single Al atom on suspended pristine single-layer 1H-WSe<sub>2</sub>, 4% biaxial tension applied | r²SCAN+rVV10 (remark: not checked against measurements; at its deepest site the atom has taken the place of one W, which it pushed off) | barrier to cross the sheet from its most stable binding site: 1.67 eV
β-Si<sub>3</sub>N<sub>4</sub> (0001) surface without adsorbates, C atom (bonded to H and 2 C) of intact adsorbed Pt(MeCp)Me3, coverage 0.67 per nm² | PBEsol ΔSCF on r²SCAN+rVV10 geometries (remark: its lab check passed, but had no case like this; the surface is metastable, as it has a lower form; partly dissociated, with a bond stretched by over 18%; at best metastable, as a reacted form is lower) | binding energy E<sub>b</sub> of the carbon 1s level with respect to the vacuum level of the surface without adsorbates (calibrated to one measured line): 290.06 eV
Al<sub>7</sub>BN<sub>8</sub> (Cm), Ni<sub>i</sub> center, an ordered alloy | r²SCAN with HSE06 band edges (remark: a lower state may be missing; less sure for a partly filled d or f shell; the carriers may be the host's own; a charge may not be stable; the host's gap may be too narrow) | trap level E<sub>t</sub> − E<sub>v</sub> (0/1-): 4.86 eV | trap depth E<sub>c</sub> − E<sub>t</sub> (0/1-): 0.22 eV
InGaZnO4 (P2/m), W on In's site next to a vacancy of In, Ga and Zn ordered in rows, charge -1, spin 1/2, on the In site with 6 O at a mean 2.19 Å and the In site with 6 O at a mean 2.19 Å, about C1 symmetry | PBEsol on HSE06 geometries (remark: sensitive to the k-mesh) | summed spin population Σρ(Ga): 0.01 electrons | summed spin population Σρ(In): 0.07 electrons | summed spin population Σρ(O): 0.26 electrons | summed spin population Σρ(W): 0.64 electrons | summed spin population Σρ(Zn): 0.01 electrons
OH adsorbed on the Rh(211) surface with 1.7 preadsorbed EtCp ligands per nm², 1.78 nm² cell | RPBE//rev-vdW-DF2 (remark: the same calculation in rev-vdW-DF2 missed its lab check on clean surfaces; the clean surface's cell may differ in width) | change in E<sub>ads</sub> with respect to the pristine surface (positive = less strongly bound): 0.02 eV
Ru (P6<sub>3</sub>/mmc), pair of chlorine atoms substituting for ruthenium in off-center positions, 96-site supercell | r²SCAN (remark: not checked against measurements; may include binding to the vacancy beside Cl; the two sharing one site, which wasn't tried, may be lower; only an order of magnitude, with no vibrational entropy) | log₁₀ K<sub>pair</sub> at 100 °C (dilute-limit equilibrium ratio of pair concentration to the product of isolated-solute concentrations, all per host atom): 16.3 | log₁₀ K<sub>pair</sub> at 400 °C (dilute-limit equilibrium ratio of pair concentration to the product of isolated-solute concentrations, all per host atom): 9.2
alpha-Al<sub>2</sub>O<sub>3</sub>, F<sub>O</sub>–Mg<sub>Al</sub> pair, charge -1, spin 1/2, about C1 symmetry, nucleus: Mg with 1 F at 1.94 Å and 5 O at 1.95 to 2.16 Å, part of the defect, 3.49 Å from the atom with the most spin | DD-PBE0 on HSE06 geometries (remark: this charge is never the stable one) | C<sub>Q</sub>(²⁵Mg): 7.39 MHz | net spin within the atom's Voronoi cell: 0.052 electrons
Si<sub>3</sub>H<sub>8</sub>(ads) → SiH<sub>3</sub>SiH<sub>2</sub>SiH<sub>2</sub>(ads) + H(ads) on acac-precovered (2.6 nm⁻²) Co/Si-terminated CoSi(100), 1.56 nm² cell, acac: acetylacetonate | harmonic transition-state theory on r²SCAN+rVV10//rev-vdW-DF2 (remark: the same calculation in rev-vdW-DF2 missed its lab check on clean surfaces' barriers; the slab's lower magnetic state isn't used) | base-10 logarithm of the per-site reverse rate constant in s⁻¹ at 300 °C and unit coverages: 6.7 | log10 of the reactive sticking coefficient at 300 °C, neglecting site blocking by the layer: 0.0
(Sc, V) co-doped monoclinic HfO<sub>2</sub> (P21/c) with 6.25% Sc and 6.25% V on the cation sites, stress-free, one quasi-random Hf28Sc2V2O64 cell | GGA-PBEsol | one third of the trace of the static dielectric tensor at fixed strain: 25.1 | ε<sub>min</sub>^S (static, smallest principal value): 15.9 | second-largest principal static permittivity at constant strain: 24.1 | largest principal static ε<sub>r</sub> at constant strain: 35.3
hydroxylated bixbyite In<sub>2</sub>O<sub>3</sub>(111) with 3.4 bridging OH/nm², reaction O-InMe2* + O3 → O-InMe(CH2-OOOH)* (oxidant's insertion; following O-H* + InMe3 → O-InMe2* + CH4; the grafted In is bonded to one O and one OH of the surface), 1.78 nm² cell | rev-vdW-DF2//r²SCAN+rVV10 (remark: not checked against measurements; a higher saddle may lie on the way; a lower path may exist; one determinant describes ozone poorly) | activation energy from the adsorbed state: 0.81 eV | relative energy of the transition state (zero = separated reactants): 0.30 eV | ΔE‡_rev: 2.42 eV | overall reaction barrier, maximum energy rise from any state to a subsequent state: 0.81 eV
reaction IrCp(CO)2* → IrCp(CO)* + CO* on Ir(111) precovered with 7.4 O per nm², 1.61 nm² cell | RPBE//rev-vdW-DF2 | reaction barrier measured from the adsorbed reactant: 0.03 eV | energy of the activated complex relative to the reactant in the gas phase: -0.23 eV
Sb<sub>2</sub>Te<sub>3</sub> (R-3m), tetradymite structure, in tension along [2-1-10], other stresses relaxed | rev-vdW-DF2 (remark: past the first instability in r2SCAN+rVV10) | σ<sub>true</sub> (tension, ε = 7.5%): 3.15 GPa | σ<sub>true</sub> (tension, ε = 10%): 3.85 GPa | σ<sub>true</sub> (tension, ε = 12.5%): 4.22 GPa | σ<sub>true</sub> (tension, ε = 15%): 4.49 GPa | σ<sub>true</sub> (tension, ε = 17.5%): 5.03 GPa | σ<sub>true</sub> (tension, ε = 20%): 5.69 GPa
bare W(110), C atom (bonded to H, 2 C and Ru; one of 2 alike) of intact adsorbed tricarbonyl(1,3-cyclohexadiene)ruthenium, coverage 0.88 per nm² | r²SCAN ΔSCF on r²SCAN+rVV10 geometries (remark: not checked against measurements; partly dissociated, with a bond stretched by over 18%) | core-level C 1s binding-energy shift (relative to C bonded to H, 2 C and Ru in gaseous Ru(chd)(CO)3, a mean over 2 such atoms, after adding the adsorbate-free surface's work function): -1.43 eV | initial-state part of the C 1s shift (relative to C bonded to H, 2 C and Ru in gaseous Ru(chd)(CO)3, a mean over 2 such atoms, after adding the adsorbate-free surface's work function): 0.91 eV | final-state (screening) part of the C 1s shift (relative to C bonded to H, 2 C and Ru in gaseous Ru(chd)(CO)3, a mean over 2 such atoms, after adding the adsorbate-free surface's work function): -2.34 eV
α-cristobalite SiO<sub>2</sub>(101) with a surface fluorine density of 4.9 nm⁻², etch step (*O)SiF3 + CF3(g) → *O• + SiF3(CF3)(g) (CF3• breaking the last Si-O back bond, from the Si side; once the site has reacted with 2 HF), 1.63 nm² cell | HSE06-D3(BJ)//r²SCAN+rVV10 (remark: this method missed its lab check on barriers; a lower path may exist; semilocal DFT tends to lower or remove radicals' barriers) | activation energy from the adsorbed state: 2.73 eV | transition state energy E<sub>TS</sub> referenced to the free reactants: 2.63 eV | reverse barrier height measured from the adsorbed product state: 0.33 eV | overall activation energy (maximum energy rise from any state to any later state, desorption included): 2.77 eV
decomposition of adsorbed CNH to adsorbed NH and adsorbed atomic carbon on Al-terminated NiAl(100) | optB88-vdW//rev-vdW-DF2 (remark: not checked against measurements) | energy change of the surface reaction, each species adsorbed on its own: -0.92 eV
RhSi (Pnma), free-standing 0.46 nm thick (010) film, 3 atomic layers | PBEsol + non-self-consistent spin-orbit coupling on rescaled r²SCAN geometries (remark: functionals differ widely on its moments; run without spin, though it may be magnetic) | DOS at E<sub>F</sub>: 0.843 states/(eV atom)
amorphous Ta<sub>4</sub>N with one Ta atom replaced by Zr, mean over sites | r²SCAN (remark: not checked against measurements; a learned potential made the glass; only 2 sites gave a value; sites were chosen for an easy hop of the host's atom) | solute–vacancy binding energy for an adjacent Ta vacancy (positive = attraction): 0.51 eV
Cu(acac)2 adsorbed on Al/Cu-terminated θ-CuAl2(101), acac: acetylacetonate | rev-vdW-DF2 (remark: some starts fell apart, so it may be short-lived) | zero-point energy change on adsorption (ΔZPE): -0.04 eV | net Bader charge of the adsorbate: -2.26 e | ΔΦ (after minus before adsorption) at one adsorbate per 1.88 nm²: -1.22 eV | highest harmonic vibrational frequency of the adsorbate: 3116 cm-1
O<sub>2</sub>Zr (Pca2<sub>1</sub>), polar orthorhombic structure, axes b < c < a, in tension along [001], other stresses relaxed | r²SCAN | E<sub>strain</sub> at tensile strain ε = 8.8%: 79.2 meV atom⁻¹ | E<sub>strain</sub> at tensile strain ε = 10%: 95.2 meV atom⁻¹
amorphous In-Zn oxide (In:Zn = 1:2), O atom (neighbours Zn at 1.91 Å (which has 4 O), Zn at 1.93 Å (4 O), In at 2.15 Å (5 O); 3.14 Å from the defect) at an O vacancy (charge +2; the missing O was bonded to 1 In and 3 Zn; nearest metals Zn at 2.5 Å, In at 2.8 Å, Zn at 2.9 Å, Zn at 3.0 Å and Zn at 3.1 Å) | r²SCAN with half a core hole (remark: such values missed their lab check; a learned potential made the glass) | O K-edge XAS onset shift vs. the same atom in the defect-free structure: -0.17 eV | change in oxygen K-edge X-ray absorption centroid energy from that of the same atom without the defect: 0.17 eV
InP, Tc<sub>In</sub> center, net spin 2 μB at charge +2 and 1 μB at charge +1 | HISS (remark: such values missed their lab check) | emission bandwidth at 0 K for electron capture by a center of charge +2: 0.13 eV
metal–ferroelectric–metal stack (P4mm PbZr<sub>0.5</sub>Ti<sub>0.5</sub>O<sub>3</sub> (001) film, TiN (001) electrodes, short-circuited), 17 cation planes thick, ending in PbO, ordered alloy, rock-salt TiN strained to fit the film, abrupt single-domain model, planes counted from the interface that the polarization points away from | r²SCAN+rVV10 (remark: not checked against measurements; the electrode is strained by up to 5.5%) | local cation–anion polar displacement normal to the interface at cation plane 7: 0.51 Å | local cation–anion polar displacement normal to the interface at cation plane 8: 0.38 Å | local cation–anion polar displacement normal to the interface at cation plane 9: 0.51 Å | local cation–anion polar displacement normal to the interface at cation plane 10: 0.38 Å | local cation–anion polar displacement normal to the interface at cation plane 11: 0.51 Å | local cation–anion polar displacement normal to the interface at cation plane 12: 0.38 Å
initially clean TiN(100) with 8.4 O atoms added per nm², recoil ejection of Ti from the surface, kick along the outward normal to the Ti atom, which has 1 Ti-N and 4 Ti-O bonds to the surface and lies 0.25 Å below the highest atom, 0.71 nm² cell at 0 K | PBEsol on r²SCAN geometries (remark: not checked against measurements; the free atom's calculated spin isn't the real one's) | vertical dissociation energy for removing a neutral titanium atom at fixed geometry: 18.89 eV
IrSi (Pnma), cleavage along the (101) plane, MnP-type structure, axes b < a < c, cut between atomic planes 0.98 Å apart, with Si outermost on both sides | r²SCAN | surface broken bond density D<sub>b</sub>: 44.1 per nm² | longitudinal elastic constant normal to the plane: 416 GPa
zircon-type O<sub>4</sub>SiZr, La<sub>Zr</sub>–V<sub>O</sub> pair, charge -2, spin 1/2, about Cs symmetry, nucleus: O with 1 Si at 1.60 Å, 1 Zr at 2.15 Å and 1 La at 2.39 Å, 2.15 Å from the atom with the most spin | HSE | p-orbital spin population in the atom's PAW sphere: -0.002 electrons
adsorbate-free Mo(110) surface, ordered monolayer of the phosphonic acid C6H2F5O3P (R-PO(OH)2 → RPO3H* + ½ H2, R = pentafluorophenyl), 3.58 molecules per nm², 2 per cell | optB88-vdW on rev-vdW-DF2 geometries (remark: this kind of calculation missed its lab check; such changes were mostly too negative; noisy by about 0.05 eV) | ΔΦ: -0.76 eV
SiMe3Cl adsorbed on hydroxylated tetragonal SrTiO3(001), SrO-ended, with 3.3 OH that bridge two Sr and 3.3 lattice OH per nm², coverage 0.83 per nm², reacted: split into SiC3H9 (on O) and Cl (on Sr), 1 Si-Cl bond opened | ωB97M-V//r²SCAN+rVV10 (remark: not checked against measurements; the real surface's reconstruction is left out; the surface is metastable, as it has a lower form; other products may be lower) | energy of reactive adsorption from the gas phase, negative for exothermic adsorption: -2.43 eV
polar orthorhombic (Pca21) Hf0.5Zr0.5O2, (101) film at 0% biaxial strain, one quasi-random Hf16Zr16O64 cell, uniform polarization reversal through the tetragonal structure | HSE06 on r²SCAN+rVV10 geometries | computed band gap (at the transition state): 6.0 eV
aqueous cleavage of the Si-Si bond of Si(OH)3-SiH2PH2 (a cluster model of phosphorus-doped silicon) by HF, 3 further explicit waters, etchant at 1 mol/L, associative path | ωB97M-V/C-PCM//B3LYP-D4 (remark: this method missed its lab check) | maximum Gibbs energy rise from the reactants or any minimum to a later transition state at 25 °C: 79.5 kJ mol⁻¹ | log10 of the per-bond transition state theory rate in s⁻¹ at 25 °C in 1 M etchant: -1.1
baddeleyite-type HfO<sub>2</sub>, Ba<sub>Hf</sub>–S<sub>O</sub> pair, charge +1, spin 1/2, on the O site with 3 Hf at a mean 2.08 Å, about C1 symmetry | r²SCAN on HSE06 geometries (remark: this charge is never the stable one) | summed spin population Σρ(Ba): 0.02 electrons | summed spin population Σρ(Hf): 0.01 electrons | summed spin population Σρ(O): 0.48 electrons | summed spin population Σρ(S): 0.48 electrons
an O vacancy near the interface of amorphous SiO2 on β-Ga2O3(010), 5.3 Å into the β-Ga2O3 from interface 1, at a site bonded to 3 Ga | HSE (remark: one site in one model; this method missed its lab check) | isotropic Ga-69 hyperfine coupling constant of the atom with the largest spin density, charge state +1: 2102.7 MHz
gas-phase dissociative electron attachment e⁻ + NiCl2(SMe2) → NiCl(SMe2) + Cl⁻ | CCSD(T)//ωB97X-D3(BJ) (remark: not checked against measurements) | minimum energy thermochemically required for the reaction at 0 K: -0.46 eV